r2SCAN+rVV10 run on BL MnI2 finished: work of separation = 0.201 J/m², shear stiffness = 8.8 GPa/nm, gap between the layers' outermost nuclei = 3.532 Å
r2SCAN+rVV10 run on Ga(010) on TiSi(001) (FeB structure) finished: work of separation = 2.17 J/m², work of adhesion (at most twice the metal's surface energy) = 2.17 J/m², spacing = 1.65 Å
r2SCAN+rVV10 run on NaCl-type ThGe(100)/cubic PbS(100) interface (remark: this method failed a lab check: work of separation) finished: work of separation = 1.65 J/m²
r2SCAN+rVV10 run on I-42d MgGeP2(110) on P21/c Sr2B2O5(001) finished: work of separation = 1.17 J/m², shortest distance across = 1.99 Å, interface dipole = 3.06 eV
r2SCAN+rVV10 run on Rh(111)/fluorite-type CaF2(111) (remark: this method failed a lab check: a work of adhesion's change between two substrates) finished: work of separation = 0.57 J/m², work of adhesion (at most twice the metal's surface energy) = 0.57 J/m², contact angle = 142 degrees
r2SCAN+rVV10 run on tetragonal TaAs(103)/rhombohedral InF3(10-14) interface (remark: this method failed a lab check: work of separation) finished: work of separation = 1.05 J/m²
r2SCAN+rVV10 run on NaTl-type LiGa(100)/hexagonal MoTe2(0001) interface (remark: this method failed a lab check: work of separation) finished: work of separation = 0.47 J/m²
r2SCAN+rVV10 run on monoclinic Pt5Se4(001)/monoclinic Gd3BiO3(100) interface (remark: this method failed a lab check: work of separation) finished: work of separation = 1.55 J/m²
r2SCAN+rVV10 run on Fm-3m HfO2(111) on I4/mcm RbN3(100) finished: work of separation = 0.71 J/m², shortest distance across = 2.30 Å, interface dipole = 1.83 eV
r2SCAN+rVV10 run on I-42d AgAlSe2(101) on Amm2 BaTiO3(010) finished: work of separation = 1.23 J/m², shortest distance across = 1.77 Å, interface dipole = 1.95 eV
r2SCAN+rVV10 run on P42/mnm RuO2(110) on Pca21 PtGeSe(010) (remark: this method failed a lab check: work of separation) finished: work of separation = 1.44 J/m²
r2SCAN+rVV10 run on Zr(0001) on Mo5Si3(101) (W5Si3 structure) (remark: this method failed its lab check) finished: work of separation = 4.38 J/m², work of adhesion (at most twice the metal's surface energy) = 3.90 J/m², contact angle = 0 degrees
r2SCAN+rVV10 run on rhombohedral Ga3PO7(11-20)/SiC(100) (F-43m) interface finished: work of separation = 3.32 J/m², shortest distance across = 1.59 Å, interface dipole = 0.11 eV
r2SCAN+rVV10 run on Au(111) on AlN(10−10) (wurtzite structure) (remark: this method failed its lab check) finished: work of separation = 1.86 J/m², work of adhesion (at most twice the metal's surface energy) = 1.86 J/m²
r2SCAN+rVV10 run on tetragonal MoSi2(001)/vacancy-ordered double perovskite Cs2ZrCl6(100) interface (remark: this method failed a lab check: work of separation) finished: work of separation = 0.18 J/m²
r2SCAN+rVV10 run on Pnma NiSi(011) on P-3m1 PtSe2(0001) finished: work of separation = 0.99 J/m², shortest distance across = 2.36 Å, contact potential = -0.12 eV